DFT results

crystal	space group	method	result
Rb2Al2P2O	C2/m	r²SCAN	band gap Eg neglecting spin-orbit coupling (r2SCAN) 2.49 eV
Pd4GaBi	Pmna	r²SCAN	n(Bi 6s) per atom summed over filled states 1.8; centroid of the occupied Bi 6s PDOS (EF = 0) -11.07 eV; n(Bi 6p) per atom summed over filled states 3.1; centroid of the occupied Bi 6p PDOS (EF = 0) -3.77 eV